HSE06 ΔSCF on r2SCAN+rVV10 geometries gives a surface Zn atom (bonded to 2 F and O, and to Cl of the adsorbate; 1.2 Å below the adsorbate-free surface's top heavy atom) beside reacted TaCl5 (split into Cl4Ta (on F, O and Zn) and Cl (on Zn)) on fluorinated wurtzite ZnO(10-10), with 11.9 F per nm² (coverage 0.75 per nm²) (remark: its lab check passed, but had no case like this; the surface is metastable, as it has a lower form; its calibration, in a metal, may not carry over; other products may be lower) a Zn 2p3/2 BE (vs. E_vac of the adsorbate-free surface, one-point calibration to experiment) of 1028.66 eV.